Computed values

- Mg$_2$GaSbN$_4$ (012) surface (space group Pc): r2SCAN meta-GGA (remark: may be polar) surface energy 1.85 J/m2